Computed values

Formula  Symmetry  System  Method  Formation energy [eV]
trigonal GaIn$_{2}$ScN$_{4}$  P3m1  neutral H interstitial (H$_\text{i}$), 32-atom supercell, elemental reference states  MACE-MPA-0 (machine-learned potential)  0.6